Calculated properties

When the reaction Sc(Me-amd)* → Sc* + Me-amd* on Al/Sc-terminated Al3Sc(111) (Me-amd: N,N'-dimethylacetamidinate) is calculated with rev-vdW-DF2, the stretched Sc-N bond length in the TS geometry (bond breaking) is 2.86 Å, the modulus of the imaginary harmonic frequency of the transition structure on a rigid slab is 83 1/cm, the total net Bader charge of the adsorbed species in the TS geometry is -0.05 e and the ΔE_ZPE‡ for the forward reaction is -0.02 eV.